First-principles data

According to DFT (PBEsol), a neutral C interstitial defect in Ca2PtPd3Al4 (P-4m2) (30-atom simulation cell, with respect to the elemental phases) has a defect formation enthalpy ΔH_f of 2.20 eV.

At the r2SCAN+D3(BJ) level, a neutral Zn vacancy in LiZn2GaO4 (I-42m) (32-atom simulation cell, with respect to the elemental phases) shows a defect formation enthalpy ΔH_f of 6.46 eV.

According to DFT (PBEsol), a neutral O vacancy (site 6 of 7) in LiTiP2O7 (P21) (44-atom cell, from the pure elements) has a defect formation enthalpy ΔH_f of 4.28 eV.

At the DFT (PBEsol) level, a neutral Ni-on-Pt antisite defect (next to 2 Co, 10 Fe and 2 Ni) in Fe11Co2Pt2Ni (Pmm2) (32-atom simulation cell, with respect to the elemental phases) shows a defect formation enthalpy ΔH_f of 0.34 eV.

At the HSE06 hybrid DFT level, a neutral Bi vacancy (8-fold site) in Ba5Bi2O2 (P4/mmm) (36-atom simulation cell, with respect to the elemental phases) (remark: doubtful: it includes the strain energy of another functional's geometry) shows a defect formation enthalpy ΔH_f of 3.55 eV.

According to HSE06 hybrid DFT, a neutral Ni vacancy in Rh3Ni (I4/mmm) (32-atom cell, Rh-rich) (remark: doubtful: it includes the strain energy of another functional's geometry) has a defect formation enthalpy ΔH_f of 1.40 eV.

At the r2SCAN meta-GGA level, a neutral H interstitial defect in Ca4NBiSe (Cmcm) (28-atom simulation cell, with respect to the elemental phases) shows a defect formation enthalpy ΔH_f of 0.87 eV.

According to r2SCAN meta-GGA, a neutral Mg vacancy (next to 1 S and 3 Te) in Mg2Cd3S4Te (R3m) (40-atom cell, from the pure elements) (remark: doubtful) has a defect formation enthalpy ΔH_f of 3.75 eV.

At the MACE-MPA-0 (machine-learned potential) level, a neutral Rh vacancy in FeRhNi2 (I4/mmm) (36-atom simulation cell, with respect to the elemental phases) shows a defect formation enthalpy ΔH_f of 1.59 eV.

According to OFR2, a neutral Y-on-Al antisite in YNb2Al4 (I4/mmm) (28-atom cell, from the pure elements) (remark: doubtful: it includes the strain energy of another functional's geometry) has a defect formation enthalpy ΔH_f of 2.31 eV.

At the r2SCAN meta-GGA level, a neutral Zn-on-Cd antisite defect (site 1 of 3) in Cd3Zn3STe5 (P1) (24-atom simulation cell, with respect to the elemental phases) shows a defect formation enthalpy ΔH_f of 0.03 eV.

At the LAK level, a neutral Zr vacancy (site 2 of 2) in Zr2TiGeO8 (Cmm2) (24-atom cell, from the pure elements) (remark: doubtful: it includes the strain energy of another functional's geometry) shows a defect formation enthalpy ΔH_f of 16.72 eV.

At the OFR2 level, a neutral Nb-on-Ti antisite defect (site 2 of 4) in Ti3NbC2N2 (Pm) (32-atom simulation cell, with respect to the elemental phases) (remark: doubtful: it includes the strain energy of another functional's geometry) shows a defect formation enthalpy ΔH_f of 1.19 eV.

At the r2SCAN meta-GGA level, a neutral S vacancy (next to 3 Cr and 1 In) in AuInCr4S8 (F-43m) (28-atom cell, from the pure elements) shows a defect formation enthalpy ΔH_f of 2.76 eV.

According to SOGGA, the neutral Au self-interstitial in Au3Al2 (R-3m) (35-atom cell, Au-rich growth conditions) (remark: doubtful: it includes the strain energy of another functional's geometry) has a defect formation enthalpy ΔH_f of 0.93 eV.

According to PET-OMAD-S (machine-learned potential), a neutral Nb vacancy in Ti3Ta4NbC4 (P3m1) (48-atom simulation cell, with respect to the elemental phases) has a defect formation enthalpy ΔH_f of 4.40 eV.